Calculated properties

Formula, Space group, Method, Calculated minimum direct band gap [eV]
platinum(IV) oxide (PtO2), "P6_3mc, #186", HSE06 hybrid DFT, 3.55